Relaxed structures from a DFT study of an N vacancy near the interface of pseudomorphic Al0.5Ga0.5N on GaN(0001)

They can include metastable forms and reference structures, such as a clean host or a free molecule. Learned potentials proposed many of the starting structures, and made any amorphous part.

A periodic cell (Al40Ga120N159, charge -4, net moment 1 μB), relaxed in r2SCAN:
319
Lattice="12.7344 0 0 0 11.0283 0 0 0 25.6158" pbc="T T T"
N 4.796 10.134 0.641
N 9.55 1.85 0.678
N 0 1.863 0.719
N 3.185 1.852 0.665
N 6.374 1.854 0.718
N 1.597 4.621 0.679
N 4.779 4.609 0.713
N 7.962 4.609 0.677
N 11.147 4.613 0.727
N 0.011 7.361 0.678
N 3.193 7.378 0.698
N 6.372 7.365 0.664
N 9.558 7.362 0.729
N 1.575 10.137 0.687
N 7.964 10.12 0.722
N 11.139 10.121 0.674
Ga 1.598 0.94 1.349
Ga 4.772 0.928 1.342
Ga 11.142 0.929 1.348
Ga 3.18 3.689 1.348
Ga 3.191 9.233 1.303
Ga 6.359 9.195 1.345
Ga 12.732 9.197 1.343
Ga 7.964 0.932 1.36
Ga 0.016 3.704 1.366
Ga 6.373 3.695 1.359
Ga 9.549 3.687 1.351
Ga 7.949 6.445 1.358
Ga 1.616 6.462 1.383
Ga 4.777 6.457 1.362
Ga 11.162 6.454 1.373
Ga 9.558 9.204 1.363
N 3.18 9.309 3.189
N 4.781 0.946 3.287
N 7.962 0.921 3.304
N 11.144 0.928 3.298
N 1.583 0.961 3.285
N 0.012 3.708 3.307
N 3.182 3.69 3.289
N 6.377 3.685 3.297
N 9.554 3.683 3.3
N 4.777 6.444 3.279
N 7.956 6.444 3.307
N 1.641 6.478 3.325
N 11.16 6.452 3.316
N 6.359 9.191 3.29
N 9.551 9.198 3.306
N 12.729 9.197 3.285
Ga 6.366 1.848 3.945
Ga 9.551 1.842 3.947
Ga 0.001 1.867 3.945
Ga 3.183 1.856 3.94
Ga 4.773 4.618 3.943
Ga 7.958 4.604 3.948
Ga 11.149 4.611 3.948
Ga 1.588 10.14 3.913
Ga 4.761 10.126 3.934
Ga 7.945 10.102 3.944
Ga 11.149 10.111 3.948
Ga 1.613 4.643 3.967
Ga 6.332 7.347 3.973
Ga 0.046 7.359 3.981
Ga 9.553 7.355 3.953
Ga 3.234 7.511 4.106
N 3.174 1.825 5.89
N 6.37 1.799 5.895
N 9.542 1.825 5.899
N 12.712 1.859 5.896
N 4.805 4.49 5.876
N 1.59 4.59 5.904
N 7.96 4.58 5.899
N 11.134 4.595 5.899
N 0.057 7.321 5.922
N 6.28 7.302 5.921
N 9.539 7.331 5.904
N 4.74 10.091 5.881
N 7.935 10.073 5.896
N 11.127 10.093 5.899
N 1.521 10.175 5.854
Ga 3.068 8.995 6.316
Ga 1.576 0.928 6.522
Ga 4.754 0.882 6.52
Ga 7.95 0.884 6.526
Ga 11.143 0.906 6.524
Ga 6.375 3.64 6.531
Ga 0.006 3.699 6.531
Ga 3.18 3.667 6.522
Ga 9.551 3.671 6.531
Ga 4.508 6.353 6.525
Ga 7.908 6.425 6.53
Ga 11.175 6.436 6.53
Ga 6.308 9.146 6.517
Ga 0.015 9.164 6.516
Ga 9.536 9.169 6.528
Ga 1.876 6.481 6.617
N 3.181 9.153 8.435
N 1.586 0.905 8.489
N 4.771 0.9 8.484
N 7.958 0.899 8.49
N 11.137 0.904 8.486
N 6.37 3.649 8.497
N 3.181 3.655 8.495
N 9.549 3.662 8.492
N 12.728 3.658 8.498
N 7.958 6.416 8.492
N 11.134 6.42 8.496
N 6.362 9.171 8.485
N 9.545 9.175 8.492
N 12.727 9.176 8.486
N 1.562 6.399 8.603
N 4.794 6.401 8.553
Ga 3.182 1.82 9.111
Ga 6.359 1.813 9.114
Ga 9.547 1.823 9.112
Ga 12.73 1.82 9.115
Ga 1.589 4.571 9.137
Ga 4.774 4.574 9.127
Ga 7.954 4.581 9.116
Ga 11.142 4.584 9.12
Ga 3.183 7.331 9.111
Ga 6.361 7.332 9.114
Ga 9.544 7.335 9.113
Ga 12.728 7.34 9.126
Ga 1.609 10.075 9.079
Ga 4.748 10.074 9.078
Ga 7.945 10.087 9.112
Ga 11.143 10.093 9.109
N 3.183 1.821 11.08
N 6.362 1.82 11.085
N 9.549 1.828 11.079
N 12.726 1.822 11.086
N 1.591 4.569 11.107
N 4.77 4.569 11.102
N 7.958 4.584 11.083
N 11.137 4.582 11.091
N 3.18 7.34 11.103
N 6.374 7.345 11.092
N 9.544 7.338 11.086
N 12.722 7.348 11.1
N 1.586 10.093 11.07
N 4.773 10.095 11.066
N 7.953 10.095 11.083
N 11.139 10.1 11.078
Ga 1.59 0.9 11.693
Ga 4.769 0.896 11.704
Ga 7.957 0.905 11.7
Ga 11.136 0.905 11.711
Ga 3.18 3.653 11.723
Ga 6.367 3.66 11.705
Ga 9.545 3.664 11.713
Ga 12.731 3.66 11.709
Ga 1.586 6.42 11.701
Ga 4.775 6.421 11.694
Ga 7.954 6.421 11.715
Ga 11.138 6.424 11.708
Ga 3.182 9.179 11.694
Ga 6.358 9.179 11.708
Ga 9.548 9.179 11.699
Ga 12.731 9.183 11.71
N 1.622 0.929 13.663
N 4.743 0.891 13.69
N 7.991 0.929 13.665
N 11.108 0.893 13.691
N 3.152 3.646 13.702
N 9.518 3.649 13.693
N 0.028 3.684 13.673
N 6.401 3.684 13.67
N 1.557 6.406 13.692
N 4.808 6.441 13.667
N 7.928 6.405 13.696
N 11.171 6.442 13.672
N 3.214 9.203 13.666
N 6.334 9.165 13.693
N 9.582 9.2 13.665
N 12.701 9.167 13.694
Ga 0.001 1.829 14.271
Al 3.182 1.827 14.26
Ga 6.367 1.829 14.27
Al 9.549 1.83 14.261
Al 1.59 4.588 14.259
Ga 4.777 4.588 14.27
Al 7.958 4.587 14.262
Ga 11.142 4.588 14.274
Al 0 7.345 14.257
Ga 3.184 7.345 14.263
Al 6.365 7.344 14.258
Ga 9.551 7.346 14.273
Ga 1.593 10.103 14.27
Al 4.773 10.101 14.259
Ga 7.959 10.102 14.27
Al 11.141 10.102 14.26
N 3.148 1.813 16.162
N 9.516 1.815 16.162
N 0.029 1.851 16.241
N 6.397 1.851 16.24
N 1.556 4.572 16.161
N 4.805 4.608 16.24
N 7.925 4.572 16.163
N 11.171 4.609 16.243
N 6.333 7.329 16.161
N 12.699 7.33 16.16
N 3.213 7.366 16.237
N 9.58 7.367 16.242
N 1.62 10.123 16.24
N 4.741 10.086 16.161
N 7.989 10.123 16.24
N 11.107 10.086 16.162
Al 1.595 0.918 16.795
Ga 4.766 0.91 16.797
Al 7.963 0.918 16.794
Ga 11.133 0.911 16.799
Al 0.004 3.675 16.794
Ga 3.174 3.668 16.795
Al 6.371 3.675 16.794
Ga 9.542 3.668 16.8
Ga 1.583 6.426 16.794
Al 4.779 6.433 16.791
Ga 7.95 6.425 16.798
Al 11.146 6.433 16.794
Al 3.187 9.189 16.792
Ga 6.358 9.182 16.796
Al 9.554 9.19 16.795
Ga 12.725 9.182 16.796
N 1.627 0.941 18.691
N 7.996 0.941 18.691
N 0.036 3.698 18.69
N 6.405 3.698 18.69
N 4.812 6.455 18.688
N 11.179 6.454 18.691
N 3.22 9.212 18.689
N 9.588 9.211 18.691
N 4.744 0.902 18.762
N 11.11 0.901 18.764
N 3.151 3.659 18.76
N 9.519 3.658 18.765
N 1.559 6.416 18.76
N 7.928 6.415 18.763
N 6.336 9.172 18.762
N 12.701 9.172 18.762
Ga 0.007 1.845 19.328
Al 3.179 1.838 19.325
Ga 6.377 1.844 19.327
Al 9.547 1.837 19.33
Al 1.587 4.594 19.326
Ga 4.784 4.601 19.326
Al 7.955 4.594 19.329
Ga 11.151 4.601 19.33
Ga 3.192 7.358 19.325
Al 6.364 7.35 19.325
Ga 9.56 7.358 19.329
Al 12.73 7.35 19.326
Ga 1.6 10.115 19.326
Al 4.771 10.108 19.325
Ga 7.968 10.115 19.327
Al 11.138 10.108 19.328
N 3.148 1.825 21.213
N 9.516 1.823 21.22
N 1.556 4.58 21.215
N 7.925 4.58 21.219
N 6.334 7.335 21.214
N 12.698 7.335 21.215
N 4.741 10.095 21.214
N 11.106 10.095 21.218
N 0.031 1.865 21.289
N 6.402 1.863 21.288
N 4.809 4.619 21.287
N 11.175 4.62 21.292
N 3.216 7.376 21.285
N 9.585 7.376 21.291
N 1.623 10.134 21.287
N 7.994 10.134 21.288
Al 1.597 0.931 21.858
Ga 4.767 0.923 21.855
Al 7.965 0.928 21.864
Ga 11.134 0.919 21.864
Al 0.006 3.687 21.866
Ga 3.174 3.678 21.861
Al 6.374 3.686 21.863
Ga 9.543 3.677 21.866
Ga 1.583 6.434 21.86
Al 4.782 6.442 21.859
Ga 7.952 6.433 21.863
Al 11.149 6.442 21.867
Al 3.189 9.2 21.857
Ga 6.361 9.19 21.856
Al 9.557 9.198 21.865
Ga 12.723 9.188 21.859
N 1.629 0.958 23.742
N 4.817 6.464 23.744
N 3.222 9.226 23.741
N 4.743 0.915 23.804
N 7.999 0.949 23.752
N 11.11 0.909 23.817
N 0.04 3.712 23.754
N 3.149 3.67 23.812
N 6.409 3.708 23.75
N 9.519 3.665 23.82
N 1.559 6.424 23.809
N 7.929 6.422 23.815
N 11.183 6.465 23.755
N 6.338 9.178 23.804
N 9.589 9.219 23.753
N 12.696 9.176 23.809
Al 3.182 1.85 24.396
Al 9.549 1.845 24.405
Ga 0.007 1.856 24.396
Ga 6.375 1.853 24.394
Al 1.592 4.61 24.408
Ga 4.783 4.61 24.393
Al 7.958 4.604 24.405
Ga 11.151 4.61 24.402
Al 0.003 7.359 24.407
Ga 3.192 7.366 24.385
Al 6.367 7.36 24.397
Ga 9.56 7.364 24.403
Ga 1.592 10.128 24.376
Al 4.781 10.123 24.382
Ga 7.966 10.12 24.397
Al 11.14 10.116 24.403

A periodic cell (Al40Ga120N159, charge -4, net moment 1 μB), relaxed in r2SCAN:
319
Lattice="12.7344 0 0 0 11.0283 0 0 0 25.6158" pbc="T T T"
N 1.574 4.565 0.643
N 12.695 7.357 0.642
N 3.17 1.831 0.672
N 6.356 1.846 0.726
N 9.537 1.835 0.678
N 12.726 1.825 0.719
N 4.758 4.608 0.727
N 7.939 4.594 0.68
N 11.128 4.592 0.716
N 3.157 7.35 0.698
N 6.334 7.347 0.683
N 9.528 7.35 0.722
N 1.578 10.106 0.708
N 4.766 10.107 0.666
N 7.949 10.111 0.725
N 11.127 10.103 0.674
Ga 4.757 0.91 1.348
Ga 11.126 0.908 1.346
Ga 3.165 3.67 1.344
Ga 9.528 3.673 1.346
Ga 12.726 3.668 1.349
Ga 1.549 6.413 1.291
Ga 12.722 9.18 1.343
Ga 1.591 0.908 1.366
Ga 7.949 0.924 1.363
Ga 6.347 3.689 1.371
Ga 7.925 6.432 1.354
Ga 11.131 6.435 1.355
Ga 4.732 6.451 1.398
Ga 3.175 9.184 1.357
Ga 6.346 9.184 1.351
Ga 9.544 9.19 1.361
N 1.489 6.369 3.181
N 1.591 0.904 3.312
N 4.771 0.924 3.29
N 7.948 0.925 3.308
N 11.129 0.903 3.295
N 12.704 3.642 3.287
N 3.174 3.672 3.287
N 6.341 3.697 3.314
N 9.528 3.671 3.295
N 7.924 6.437 3.299
N 11.108 6.426 3.296
N 4.708 6.466 3.336
N 0.001 9.18 3.29
N 3.186 9.193 3.273
N 6.364 9.19 3.293
N 9.546 9.188 3.305
Ga 3.181 1.841 3.948
Ga 9.546 1.833 3.945
Ga 12.731 1.814 3.945
Ga 6.351 1.854 3.949
Ga 1.565 4.579 3.914
Ga 7.94 4.602 3.949
Ga 11.131 4.586 3.934
Ga 9.526 7.345 3.946
Ga 12.726 7.329 3.932
Ga 4.763 10.104 3.945
Ga 7.949 10.108 3.946
Ga 11.151 10.092 3.946
Ga 4.74 4.64 3.977
Ga 6.317 7.353 3.97
Ga 1.62 10.075 3.967
Ga 3.015 7.332 4.107
N 0.016 1.786 5.896
N 3.201 1.849 5.898
N 9.567 1.835 5.896
N 6.384 1.894 5.9
N 1.558 4.508 5.854
N 7.967 4.605 5.899
N 11.141 4.576 5.887
N 4.756 4.692 5.922
N 0.015 7.323 5.88
N 9.567 7.344 5.897
N 6.396 7.363 5.904
N 1.694 10.036 5.917
N 7.996 10.124 5.897
N 11.181 10.087 5.896
N 4.867 10.192 5.877
Ga 1.792 6.429 6.322
Ga 1.638 0.864 6.525
Ga 7.96 0.935 6.526
Ga 11.157 0.894 6.528
Ga 4.798 0.952 6.531
Ga 0 3.641 6.52
Ga 3.188 3.71 6.518
Ga 6.34 3.745 6.532
Ga 9.55 3.676 6.528
Ga 7.957 6.444 6.532
Ga 11.176 6.422 6.522
Ga 3.41 8.989 6.517
Ga 0.068 9.153 6.516
Ga 6.392 9.197 6.524
Ga 9.579 9.183 6.526
Ga 4.608 6.677 6.624
N 1.618 6.445 8.434
N 1.604 0.921 8.488
N 4.792 0.932 8.494
N 7.971 0.924 8.489
N 11.153 0.916 8.487
N 0.007 3.673 8.484
N 3.195 3.679 8.486
N 6.379 3.683 8.496
N 9.559 3.677 8.487
N 7.981 6.439 8.495
N 11.158 6.429 8.485
N 0.017 9.19 8.481
N 3.2 9.213 8.539
N 6.389 9.198 8.494
N 9.568 9.191 8.489
N 4.82 6.425 8.609
Ga 0.015 1.837 9.11
Ga 3.193 1.846 9.111
Ga 6.378 1.847 9.118
Ga 9.565 1.84 9.114
Ga 1.606 4.625 9.079
Ga 4.784 4.595 9.132
Ga 7.968 4.603 9.118
Ga 11.155 4.595 9.112
Ga 0.041 7.341 9.081
Ga 3.195 7.357 9.111
Ga 6.394 7.361 9.14
Ga 9.572 7.351 9.115
Ga 1.612 10.107 9.111
Ga 4.79 10.117 9.12
Ga 7.974 10.112 9.117
Ga 11.167 10.103 9.11
N 0.005 1.839 11.081
N 3.192 1.84 11.08
N 6.376 1.84 11.087
N 9.562 1.843 11.078
N 1.601 4.6 11.064
N 4.78 4.583 11.107
N 7.97 4.6 11.084
N 11.147 4.595 11.081
N 0.012 7.355 11.066
N 3.184 7.354 11.101
N 6.392 7.365 11.108
N 9.561 7.353 11.084
N 1.591 10.113 11.091
N 4.795 10.118 11.092
N 7.97 10.113 11.086
N 11.155 10.112 11.076
Ga 1.6 0.921 11.701
Ga 4.781 0.924 11.714
Ga 7.971 0.923 11.703
Ga 11.15 0.919 11.709
Ga 0.013 3.682 11.692
Ga 3.182 3.676 11.712
Ga 6.377 3.678 11.71
Ga 9.558 3.678 11.713
Ga 1.597 6.434 11.706
Ga 4.785 6.437 11.691
Ga 7.972 6.435 11.722
Ga 11.16 6.438 11.695
Ga 0.007 9.186 11.707
Ga 3.193 9.195 11.695
Ga 6.378 9.198 11.723
Ga 9.564 9.193 11.701
N 1.629 0.94 13.667
N 4.75 0.906 13.695
N 7.998 0.94 13.668
N 11.116 0.902 13.69
N 0.038 3.696 13.661
N 3.154 3.659 13.695
N 6.408 3.696 13.673
N 9.525 3.659 13.692
N 1.564 6.415 13.692
N 7.937 6.415 13.699
N 4.815 6.453 13.666
N 11.182 6.453 13.663
N 3.222 9.213 13.667
N 6.344 9.177 13.702
N 9.59 9.21 13.666
N 12.707 9.172 13.691
Ga 0.007 1.842 14.269
Al 3.187 1.841 14.262
Ga 6.375 1.841 14.275
Al 9.556 1.839 14.261
Al 1.595 4.597 14.26
Ga 4.781 4.599 14.268
Al 7.966 4.596 14.265
Ga 11.151 4.598 14.269
Al 0.005 7.353 14.259
Ga 3.191 7.355 14.264
Al 6.372 7.353 14.26
Ga 9.561 7.354 14.273
Ga 1.599 10.111 14.268
Al 4.779 10.112 14.262
Ga 7.969 10.113 14.275
Al 11.149 10.11 14.26
N 3.15 1.819 16.163
N 9.518 1.819 16.163
N 0.03 1.857 16.239
N 6.399 1.856 16.243
N 1.557 4.576 16.162
N 4.806 4.613 16.24
N 7.927 4.576 16.165
N 11.173 4.613 16.24
N 6.335 7.334 16.163
N 12.7 7.333 16.162
N 3.214 7.371 16.238
N 9.583 7.371 16.242
N 1.622 10.128 16.239
N 4.742 10.091 16.164
N 7.991 10.128 16.244
N 11.109 10.091 16.162
Al 1.596 0.922 16.793
Ga 4.768 0.915 16.799
Al 7.964 0.923 16.797
Ga 11.135 0.915 16.798
Al 0.004 3.679 16.794
Ga 3.175 3.672 16.797
Al 6.372 3.68 16.795
Ga 9.543 3.672 16.8
Ga 1.584 6.429 16.796
Al 4.78 6.437 16.792
Ga 7.951 6.429 16.799
Al 11.148 6.436 16.795
Al 3.188 9.193 16.792
Ga 6.359 9.186 16.798
Al 9.556 9.194 16.796
Ga 12.726 9.186 16.797
N 1.625 0.94 18.689
N 7.992 0.94 18.694
N 0.032 3.696 18.691
N 6.4 3.697 18.692
N 4.809 6.454 18.69
N 11.174 6.453 18.691
N 3.217 9.211 18.689
N 9.583 9.211 18.692
N 4.741 0.9 18.765
N 11.106 0.9 18.764
N 3.148 3.657 18.763
N 9.514 3.656 18.765
N 1.556 6.414 18.763
N 7.923 6.414 18.765
N 6.332 9.171 18.765
N 12.698 9.171 18.763
Ga 0.004 1.841 19.326
Al 3.175 1.835 19.327
Ga 6.372 1.843 19.33
Al 9.542 1.835 19.331
Al 1.583 4.591 19.327
Ga 4.78 4.6 19.327
Al 7.95 4.592 19.331
Ga 11.146 4.599 19.327
Al 6.359 7.349 19.328
Al 12.725 7.349 19.326
Ga 3.188 7.357 19.325
Ga 9.554 7.357 19.328
Ga 1.597 10.114 19.325
Al 4.768 10.106 19.328
Ga 7.963 10.114 19.33
Al 11.133 10.106 19.328
N 3.141 1.815 21.216
N 9.506 1.816 21.221
N 1.547 4.571 21.217
N 7.914 4.574 21.221
N 6.323 7.33 21.218
N 12.688 7.33 21.216
N 4.733 10.088 21.218
N 11.096 10.088 21.217
N 0.024 1.853 21.288
N 6.392 1.857 21.293
N 4.801 4.613 21.288
N 11.165 4.611 21.288
N 3.208 7.37 21.287
N 9.572 7.37 21.29
N 1.617 10.127 21.286
N 7.983 10.128 21.293
Al 1.589 0.921 21.86
Ga 4.759 0.913 21.863
Al 7.955 0.921 21.867
Ga 11.124 0.912 21.863
Ga 3.169 3.668 21.859
Al 6.363 3.679 21.867
Ga 9.531 3.67 21.865
Al 12.729 3.675 21.858
Ga 1.573 6.426 21.856
Al 4.772 6.435 21.861
Ga 7.939 6.427 21.866
Al 11.135 6.434 21.858
Al 3.181 9.193 21.859
Ga 6.35 9.182 21.864
Al 9.546 9.192 21.865
Ga 12.716 9.186 21.855
N 1.62 0.939 23.747
N 0.02 3.69 23.744
N 11.16 6.45 23.744
N 4.8 6.453 23.747
N 3.211 9.212 23.745
N 4.732 0.898 23.815
N 7.984 0.939 23.756
N 11.095 0.896 23.817
N 3.143 3.652 23.809
N 6.39 3.698 23.756
N 9.501 3.654 23.819
N 1.541 6.408 23.806
N 7.908 6.412 23.82
N 6.323 9.166 23.817
N 9.575 9.209 23.754
N 12.687 9.172 23.804
Al 3.17 1.833 24.401
Ga 6.361 1.843 24.4
Al 9.536 1.834 24.404
Ga 12.731 1.835 24.395
Al 1.576 4.582 24.383
Ga 4.767 4.603 24.402
Al 7.941 4.592 24.407
Ga 11.136 4.596 24.392
Al 6.345 7.347 24.41
Ga 3.176 7.354 24.385
Ga 9.54 7.353 24.397
Al 12.711 7.351 24.382
Ga 1.586 10.11 24.389
Al 4.762 10.105 24.4
Ga 7.952 10.111 24.399
Al 11.128 10.104 24.401

A periodic cell (Al40Ga120N159, charge -3), relaxed in r2SCAN:
319
Lattice="12.7344 0 0 0 11.0283 0 0 0 25.6158" pbc="T T T"
N 4.795 10.144 0.641
N 3.18 1.862 0.664
N 6.372 1.869 0.717
N 9.547 1.856 0.677
N 12.729 1.867 0.717
N 1.591 4.625 0.681
N 4.772 4.632 0.733
N 7.956 4.617 0.682
N 11.14 4.619 0.728
N 0.002 7.367 0.679
N 3.181 7.389 0.706
N 6.352 7.365 0.684
N 9.549 7.367 0.733
N 1.57 10.145 0.686
N 7.961 10.127 0.721
N 11.136 10.125 0.674
Ga 1.592 0.949 1.342
Ga 4.771 0.943 1.329
Ga 11.136 0.933 1.343
Ga 3.176 3.696 1.346
Ga 9.543 3.692 1.348
Ga 3.187 9.248 1.288
Ga 6.358 9.202 1.34
Ga 12.728 9.202 1.34
Ga 7.961 0.94 1.355
Ga 0.006 3.707 1.358
Ga 6.367 3.708 1.36
Ga 1.602 6.465 1.372
Ga 4.752 6.476 1.393
Ga 7.942 6.452 1.36
Ga 11.154 6.458 1.373
Ga 9.555 9.21 1.36
N 3.187 9.338 3.179
N 7.958 0.932 3.302
N 11.14 0.928 3.294
N 1.581 0.967 3.283
N 4.785 0.968 3.274
N 0.002 3.707 3.301
N 3.181 3.696 3.29
N 6.362 3.712 3.303
N 9.546 3.689 3.3
N 1.632 6.477 3.323
N 4.718 6.488 3.345
N 7.939 6.455 3.315
N 11.156 6.456 3.323
N -0.001 9.197 3.289
N 6.364 9.197 3.288
N 9.551 9.201 3.305
Ga 9.551 1.846 3.944
Ga 3.184 1.86 3.932
Ga 6.368 1.868 3.939
Ga 12.729 1.865 3.939
Ga 11.143 4.611 3.946
Ga 7.952 10.113 3.94
Ga 11.149 10.112 3.943
Ga 1.585 10.152 3.905
Ga 4.784 10.156 3.904
Ga 1.603 4.629 3.95
Ga 4.758 4.633 3.953
Ga 7.955 4.614 3.95
Ga 0.04 7.359 3.98
Ga 6.323 7.361 3.983
Ga 9.547 7.361 3.953
Ga 3.165 7.568 4.069
N 3.185 1.81 5.882
N 6.38 1.829 5.891
N 9.551 1.823 5.896
N 12.722 1.822 5.891
N 1.581 4.518 5.887
N 4.784 4.528 5.892
N 7.96 4.589 5.901
N 11.142 4.586 5.898
N 0.122 7.3 5.932
N 6.248 7.302 5.935
N 9.551 7.327 5.906
N 1.573 10.129 5.857
N 4.806 10.136 5.853
N 7.954 10.078 5.893
N 11.15 10.076 5.895
Ga 3.197 9.064 6.26
Ga 1.592 0.904 6.52
Ga 4.779 0.908 6.519
Ga 7.956 0.893 6.524
Ga 11.145 0.891 6.525
Ga 3.185 3.637 6.526
Ga 6.373 3.662 6.534
Ga 9.55 3.67 6.532
Ga 12.727 3.656 6.533
Ga 7.908 6.428 6.534
Ga 11.195 6.426 6.533
Ga 0.033 9.153 6.517
Ga 6.337 9.154 6.519
Ga 9.551 9.167 6.53
Ga 1.858 6.339 6.593
Ga 4.512 6.353 6.618
N 3.184 9.118 8.361
N 1.594 0.891 8.482
N 4.774 0.891 8.479
N 7.961 0.895 8.486
N 11.141 0.895 8.484
N 3.185 3.645 8.494
N 6.371 3.645 8.498
N 12.731 3.646 8.496
N 9.551 3.657 8.49
N 7.961 6.413 8.491
N 11.143 6.412 8.493
N 0 9.166 8.479
N 6.369 9.165 8.481
N 9.551 9.17 8.491
N 1.573 6.392 8.563
N 4.8 6.388 8.586
Ga 0.001 1.806 9.117
Ga 3.185 1.808 9.114
Ga 6.364 1.806 9.117
Ga 9.552 1.817 9.114
Ga 1.591 4.559 9.138
Ga 4.778 4.554 9.147
Ga 7.957 4.576 9.12
Ga 11.144 4.574 9.122
Ga 0 7.33 9.12
Ga 3.184 7.321 9.12
Ga 6.373 7.33 9.126
Ga 9.551 7.329 9.114
Ga 1.62 10.059 9.063
Ga 4.749 10.06 9.06
Ga 7.953 10.085 9.114
Ga 11.15 10.086 9.111
N 4.768 10.084 11.046
N 3.184 1.816 11.078
N 6.363 1.813 11.084
N 9.552 1.822 11.078
N 12.731 1.814 11.084
N 1.593 4.567 11.1
N 4.77 4.561 11.111
N 7.959 4.578 11.084
N 11.14 4.576 11.089
N 3.179 7.336 11.097
N 6.376 7.339 11.094
N 9.548 7.332 11.084
N 12.729 7.338 11.09
N 1.596 10.082 11.053
N 7.955 10.09 11.082
N 11.144 10.093 11.076
Ga 1.593 0.889 11.691
Ga 4.771 0.887 11.701
Ga 7.96 0.9 11.702
Ga 11.139 0.898 11.712
Ga 3.179 3.646 11.727
Ga 6.37 3.653 11.712
Ga 9.548 3.658 11.715
Ga 12.733 3.654 11.709
Ga 1.587 6.414 11.709
Ga 4.777 6.415 11.698
Ga 7.958 6.416 11.719
Ga 11.142 6.418 11.707
Ga 0.003 9.175 11.705
Ga 3.184 9.173 11.699
Ga 6.357 9.176 11.706
Ga 9.551 9.173 11.7
N 1.623 0.922 13.659
N 4.743 0.885 13.684
N 7.992 0.925 13.665
N 11.11 0.889 13.69
N 3.151 3.641 13.701
N 9.519 3.646 13.693
N 0.03 3.68 13.671
N 6.402 3.68 13.673
N 1.559 6.402 13.692
N 4.808 6.438 13.667
N 7.929 6.402 13.696
N 11.174 6.439 13.67
N 3.216 9.199 13.665
N 6.333 9.163 13.689
N 9.583 9.197 13.664
N 12.704 9.163 13.687
Ga 0.002 1.825 14.271
Al 3.183 1.822 14.26
Ga 6.367 1.824 14.272
Al 9.55 1.827 14.262
Al 1.59 4.583 14.263
Ga 4.777 4.584 14.273
Al 7.959 4.583 14.266
Ga 11.143 4.584 14.275
Al 0 7.342 14.259
Ga 3.185 7.341 14.268
Al 6.366 7.342 14.259
Ga 9.552 7.343 14.274
Ga 1.593 10.098 14.272
Al 4.774 10.098 14.262
Ga 7.96 10.098 14.27
Al 11.143 10.098 14.259
N 0.029 1.849 16.239
N 3.149 1.811 16.162
N 6.396 1.849 16.24
N 9.516 1.814 16.163
N 1.556 4.57 16.163
N 4.804 4.607 16.241
N 7.925 4.57 16.165
N 11.171 4.607 16.242
N 6.333 7.328 16.161
N 12.699 7.328 16.161
N 3.212 7.365 16.238
N 9.58 7.365 16.241
N 1.62 10.121 16.24
N 4.74 10.085 16.163
N 7.988 10.122 16.239
N 11.108 10.084 16.161
Al 1.595 0.916 16.796
Ga 4.766 0.909 16.8
Al 7.962 0.917 16.796
Ga 11.133 0.909 16.799
Al 0.003 3.674 16.796
Ga 3.174 3.666 16.797
Al 6.37 3.674 16.796
Ga 9.542 3.667 16.802
Ga 1.583 6.425 16.797
Al 4.779 6.432 16.794
Ga 7.95 6.424 16.799
Al 11.146 6.432 16.796
Al 3.187 9.188 16.795
Ga 6.358 9.181 16.798
Al 9.554 9.189 16.796
Ga 12.725 9.181 16.799
N 1.626 0.942 18.692
N 7.994 0.941 18.692
N 0.034 3.699 18.692
N 6.402 3.699 18.692
N 4.81 6.456 18.69
N 11.177 6.455 18.692
N 3.218 9.213 18.691
N 9.585 9.212 18.692
N 4.742 0.903 18.764
N 11.108 0.902 18.763
N 3.15 3.66 18.762
N 9.517 3.659 18.766
N 1.558 6.417 18.762
N 7.926 6.416 18.764
N 6.334 9.173 18.763
N 12.7 9.173 18.763
Ga 0.005 1.846 19.329
Al 3.178 1.84 19.327
Ga 6.375 1.846 19.329
Al 9.545 1.838 19.33
Al 1.586 4.595 19.328
Ga 4.782 4.602 19.328
Al 7.953 4.596 19.331
Ga 11.149 4.602 19.331
Ga 3.19 7.359 19.327
Al 6.362 7.352 19.328
Ga 9.557 7.359 19.331
Al 12.728 7.351 19.328
Ga 1.598 10.116 19.327
Al 4.77 10.109 19.328
Ga 7.966 10.116 19.329
Al 11.136 10.109 19.329
N 3.146 1.829 21.216
N 9.513 1.827 21.221
N 1.554 4.583 21.218
N 7.921 4.584 21.222
N 6.33 7.338 21.218
N 12.695 7.338 21.217
N 4.739 10.098 21.218
N 11.103 10.097 21.219
N 0.028 1.868 21.289
N 6.399 1.868 21.29
N 4.806 4.623 21.289
N 11.171 4.623 21.293
N 3.213 7.379 21.288
N 9.58 7.379 21.293
N 1.62 10.137 21.288
N 7.99 10.137 21.29
Al 1.594 0.935 21.857
Ga 4.765 0.927 21.855
Al 7.962 0.931 21.864
Ga 11.131 0.923 21.863
Al 0.003 3.691 21.865
Ga 3.173 3.683 21.864
Al 6.37 3.691 21.866
Ga 9.539 3.68 21.866
Ga 1.58 6.437 21.861
Al 4.779 6.446 21.862
Ga 7.947 6.438 21.867
Al 11.145 6.446 21.866
Al 3.186 9.203 21.858
Ga 6.359 9.191 21.859
Al 9.553 9.201 21.865
Ga 12.72 9.192 21.858
N 1.625 0.964 23.743
N 4.81 6.471 23.75
N 3.219 9.231 23.745
N 4.74 0.922 23.806
N 11.105 0.913 23.817
N 7.994 0.954 23.753
N 0.035 3.717 23.755
N 3.148 3.678 23.818
N 6.401 3.718 23.756
N 9.513 3.671 23.821
N 1.554 6.43 23.812
N 7.921 6.429 23.823
N 11.177 6.469 23.757
N 6.335 9.181 23.811
N 9.585 9.223 23.755
N 12.693 9.181 23.809
Ga 0.003 1.861 24.391
Al 3.179 1.857 24.392
Ga 6.372 1.861 24.391
Al 9.545 1.851 24.402
Al 1.587 4.615 24.406
Ga 4.778 4.622 24.404
Al 7.954 4.611 24.407
Ga 11.146 4.615 24.4
Ga 3.187 7.372 24.387
Al 6.358 7.363 24.407
Ga 9.554 7.368 24.403
Al 12.731 7.364 24.404
Ga 1.586 10.134 24.371
Al 4.778 10.129 24.379
Ga 7.963 10.126 24.394
Al 11.136 10.121 24.4
